First-principles data

* monoclinic ZrO2 (P21/c), N on O's site, charge 0, spin 1/2, on the O site with 3 Zr at a mean 2.09 Å, about C1 symmetry, nucleus: Zr with 6 O at 2.04 to 2.27 Å and 1 N at 2.20 Å, 2.2 Å from the atom with the most spin: r²SCAN on HSE06 geometries (remark: this charge is never the stable one; the isotropic part is numerically unsure by about 3 MHz; the isotropic part lacks core polarization; in a test radical the isotropic part was over 25% off the all-electron value) isotropic ⁹¹Zr HFCC 10.9 MHz